Computed values

gas-phase reaction CrO$_{2}$Cl$_{2}$ + N$_{2}$H$_{4}$ → CrO$_{2}$(NH$_{2}$NH)Cl + HCl
functional: ωB97M-V//ωB97X-D3(BJ)
remark: this method missed its lab check on activation energies
enthalpy of activation at 298 K (singlet pathway, from separated reactants): 16.6 kJ/mol

rhombohedral BaTiO$_{3}$, Cr$_{i}$ center
functional: DD-RSH-CAM
remark: a lower state may be missing; less sure for a partly filled d or f shell; this method missed its lab check
(+2/0) transition level above the valence band: 4.04 eV
(+2/0) transition level below the conduction band: 1.15 eV

bare Ir(111), surface Ir atom (bonded to 9 Ir, and to O of the adsorbate; 0.1 Å above the adsorbate-free surface's top heavy atom; one of 2 alike) beside the adsorbed product of the step OMe* → H2C=O* + H* (earlier: OMe is adsorbed alone), coverage 0.98 per nm²
functional: r2SCAN on r2SCAN+rVV10 geometries
remark: the product may have lower forms
ground-state QTAIM charge of Ir: 0.15 e
Bader charge of Ir with the core hole (hole charge included): -0.02 e

reaction C2* → 2 C* on Al/Co-terminated CoAl(110) precovered with 14.3 Al per nm², supercell area of 0.91 nm²
functional: r2SCAN+rVV10//rev-vdW-DF2
remark: the same calculation in rev-vdW-DF2 missed its lab check on clean surfaces' barriers; an adsorbed state may be short-lived; the barrier may be too high, as the path starts above the reactants' lowest state; the surface itself rearranges; the slab's lower magnetic state isn't used
activation energy (E$_{a}$) relative to the adsorbed reactant state: 1.25 eV

clean Si(001)-(2×1) surface, band of the wag of SiH2 bonded to two Si (mixed with the twist of SiH2 bonded to two Si; one mode per cell) at the reacting site after the step Si2H6(g) → Si2H5* + H* (at the two atoms of one dimer (bare Si and bare Si)), 2.4 nm² surface cell
functional: rev-vdW-DF2
remark: not checked against measurements; the product may have lower forms
IR intensity per cell with the field normal to the surface: 1.9 km/mol

gaseous Te(NEt2)(OH), name: (diethylamido)(hydroxo)tellurium
functional: ωB97M-V without VV10//ωB97X-D3(BJ)
dipole moment μ: 1.77 D

grain boundary diffusion of Re along the Σ5 (310)[001] symmetric tilt grain boundary in fcc Rh
functional: PBEsol
remark: the same calculation in r2SCAN missed its lab check
Q along [001] (formation + migration): 1.68 eV
Q along [1-30] (formation + migration): 2.02 eV

rhombohedral LaAlO$_{3}$ in R-3c, (Mg$_{Al}$ + N$_{O}$) complex, defect charge +2, C1 point symmetry
functional: PBEsol at r2SCAN's lattice
⟨d(N–O)⟩ over 2 O neighbors of the defect N: 1.476 Å

monoclinic HfO2 in P21/c, Mg on Hf's site next to Sc on Hf's site, charge 0, spin 1/2, about C1 symmetry, nucleus: Hf with 7 O at 2.05 to 2.31 Å, 3.12 Å from the atom with the most spin
functional: DD-PBE0 on HSE06 geometries
remark: the isotropic part lacks core polarization
¹⁷⁷Hf isotropic hyperfine parameter a$_{iso}$: -7.42 MHz
axial part (A∥ − A$_{iso}$)/2 of the ¹⁷⁷Hf hyperfine tensor: 0.31 MHz

bare, unpassivated (100) TiN, F atom (in C5H2F5O2; bonded to C, and to Ti of the surface) of reacted hexafluoroacetylacetone (enol) (split into C5H2F5O2 (on Ti) and F (on Ti)), adsorbed at an areal density of 0.86/nm²
functional: r2SCAN ΔSCF on r2SCAN+rVV10 geometries
remark: not checked against measurements; other products may be lower
core-level F 1s binding-energy shift (relative to F bonded to C in gaseous Hhfac, F-C 1.35 Å, after adding the adsorbate-free surface's work function): -3.64 eV
initial-state part of the F 1s shift (relative to F bonded to C in gaseous Hhfac, F-C 1.35 Å, after adding the adsorbate-free surface's work function): -1.01 eV
final-state (screening) part of the F 1s shift (relative to F bonded to C in gaseous Hhfac, F-C 1.35 Å, after adding the adsorbate-free surface's work function): -2.63 eV

α-quartz SiO2(10-10) with 7.6 vicinal silanols per nm², after adsorbing 4.6 HCl per nm², reaction HCl(g) → HCl(surface, split or whole), 1.31 nm² supercell
functional: RPA@PBEsol//r2SCAN+rVV10
remark: not checked against measurements
average reaction energy from zero to this coverage: -0.28 eV

adsorbed CH$_{3}$CH$_{2}$OH on Ru(0001) bearing 1.3 preadsorbed 1,5-cyclooctadiene (cod) molecules per nm², 1.59 nm² cell, cod: 1,5-cyclooctadiene
functional: rev-vdW-DF2
remark: this method missed its lab check on clean surfaces
E$_{ads}$ (negative if bound): -0.69 eV

Ga-O bond-breaking step in the wet etch of Ga(OH)$_{2}$(H$_{2}$O)-OSi(OH)$_{3}$ (cluster model of Ga silicate) by aqueous H$_{2}$O$_{2}$ (O-O bond retained), with 3 extra explicit water molecules and 1 M etchant, route where the new group first attaches to the metal
functional: r2SCAN-D4/SMD//B3LYP-D4
remark: this method missed its lab check; the metal has fewer neighbors than in many solids, so may react far more easily than its film; the metal may hold too few waters; ωB97M-V's barriers on metals are below measured ones; forms with a further bridge, which can be much lower, were left out
overall free-energy barrier ΔG‡ (25 °C, largest climb from the reactants or any earlier minimum): 45.6 kJ/mol
lg(k/s⁻¹) per bond from Eyring theory at 25 °C and c(etchant) = 1 mol/L: 4.8

hafnon (HfSiO$_{4}$), Ag$_{Hf}$ center
functional: HSE06
d$_{min}$(Ag–O), q = +1: 2.02 Å
distance of the Ag atom from the lattice site, charge +1: 0.40 Å
d$_{min}$(Ag–O), q = 0: 2.00 Å
distance of the Ag atom from the lattice site, charge 0: 0.33 Å
d$_{min}$(Ag–O), q = -1: 2.11 Å
distance of the Ag atom from the lattice site, charge -1: 0.31 Å

amorphous 1:3:2 indium-gallium-zinc oxide, O atom (neighbours Ga at 1.81 Å (which has 4 O), Zn at 1.89 Å (4 O), In at 2.17 Å (5 O)), pristine, quenched model 7, 1 eV broadening, energies calibrated against the measured ZnO peak
functional: r2SCAN with a full core hole
remark: not checked against measurements; a learned potential made the glass
maximum cross-section σ$_{max}$ of the 1st of 2 O K-edge absorption peaks: 0.73 Mb
absolute height of the 2nd of 2 peaks in the oxygen K-edge absorption spectrum: 1.06 Mb

hydroxylated α-Al$_{2}$O$_{3}$(0001) (15.3 bridging OH/nm²), surface O atom (bonded to H and 2 Al, and to Al of the adsorbate; 0.1 Å above the adsorbate-free surface's top heavy atom) beside the adsorbed product of the step O-H* + O-AlMe(OiPr)* → (O)2Al(OiPr)* + CH4 (earlier: AlMe2(OiPr) monomer binds at O-H and loses Me as CH4), adsorbed at an areal density of 0.73/nm²
functional: r2SCAN on r2SCAN+rVV10 geometries
remark: the product may have lower forms
ground-state QTAIM charge of O: -1.53 e
Bader charge of O with the core hole (hole charge included): -0.94 e

reaction RuCl4* + H* → RuCl3* + HCl* on Ru/Si-terminated CsCl-type RuSi(110) precovered with 12.3 H per nm², supercell area of 0.97 nm²
functional: harmonic transition-state theory on RPBE//rev-vdW-DF2
remark: the surface itself rearranges; the layer rearranges into a higher form than its reference, and a lower one may exist; may be too fast, as any rise to the separated fragments isn't counted
log10(k$_{f}$/s⁻¹) at 200 °C, per site at unit coverages: 13.0
log10(k$_{f}$/s⁻¹) at 300 °C, per site at unit coverages: 13.1
log10(k$_{f}$/s⁻¹) at 400 °C, per site at unit coverages: 13.1

reconstructed β-Si$_{3}$N$_{4}$(0001) without any termination, one impact of a neutral 25 eV Ar atom, perpendicular incidence, impact site 0.1 Å from the centre of the largest hollow among the top atoms, path missing N (1.7 Å below the top) by 0.24 Å and Si (1.9 Å below the top) by 1.54 Å, slab temperature 0 K, at the time of peak projectile force
functional: r2SCAN molecular dynamics
remark: one trajectory, not a mean
force acting on the projectile: 24.2 eV/Å
distance between the projectile and the nearest N atom: 1.75 Å
depth of the impinging particle referenced to the topmost atom of the host (positive downwards): 0.38 Å
kinetic energy E$_{kin}$ of the bombarding particle: 9.44 eV

surface decomposition of AlH(CH$_{3}$)$_{2}$Cl* to AlH(CH$_{3}$)$_{2}$* + Cl* on the Al termination of Ni$_{2}$Al$_{3}$(10-11)
functional: rev-vdW-DF2
remark: this method puts whole depositions too far uphill
ΔE$_{r}$ (each adsorbed species calculated separately): -0.17 eV

neutral In–N bond hydrolysis in In(OH)F(H$_{2}$O)–NHIn(OH)$_{2}$(H$_{2}$O) (InN cluster model) in water, pure-water hydrolysis, 3 explicit water molecules added
functional: ωB97M-V/SMD//B3LYP-D4
remark: this method missed its lab check; includes the metal's uptake of water; the metal may hold too few waters; forms with a further bridge, which can be much lower, were left out
G(reactant complex) − G(separated reactants) at 25 °C: -42.5 kJ/mol
TS ΔG relative to infinitely separated reactants, In-N cleavage and H transfer, 25 °C: 21.2 kJ/mol

m-ZrO$_{2}$, (Si$_{Zr}$ + Ti$_{Zr}$) complex, charge +1, spin 1/2, about C1 symmetry, nucleus: Ti with 6 O at 1.81 to 2.29 Å, part of the defect, 4.85 Å from the atom with the most spin
functional: r2SCAN on HSE06 geometries
remark: not checked against measurements; a lower, rearranged state exists
quadrupole coupling constant eQV_zz/h for titanium-47: 33.6 MHz

the reaction Al(N(CH3)2)Cl2* → Al(N(CH3)2)Cl* + Cl* on Al-terminated NiAl(100)
functional: RPBE//rev-vdW-DF2
remark: this method puts whole depositions too far uphill
ΔE$_{r}$ (each adsorbed species calculated separately): -0.23 eV

second intermediate in the aqueous cleavage of the Si-N bond of Si(SiH3)2(NH2)-NHSiH3 (a cluster model of silicon-rich nitride) by HF, 3 further explicit waters, etchant at 1 mol/L, associative path; at this point: adduct
functional: ωB97M-V/SMD//B3LYP-D4
Si–N(leaving group) Wiberg bond index: 0.37
IAO atomic charge at the Si centre: 0.99 e
partial charge on the leaving nitrogen from intrinsic atomic orbital analysis: -0.96 e
WBI(Si–F, new bond): 0.43

reaction Ru(acac)2* → Ru(CH3C(O)CHC(CH2)O)(acac)* + H* on Al/Ru-terminated RuAl(110), acac: acetylacetonate
functional: harmonic transition-state theory on optB88-vdW//rev-vdW-DF2
remark: the same calculation in rev-vdW-DF2 missed its lab check on barriers
log10(k$_{f}$/s⁻¹) at 200 °C: 9.8
log10(k$_{f}$/s⁻¹) at 300 °C: 10.6
log10(k$_{f}$/s⁻¹) at 400 °C: 11.1
common logarithm of the rate constant of the back reaction in s⁻¹ per site, at 300 °C and unit coverages: 10.8